compound; space group; functional; ΔHf [eV atom⁻¹]
Nb15Ti; Pm-3m; PET-OMAD-S (machine-learned potential); 0.01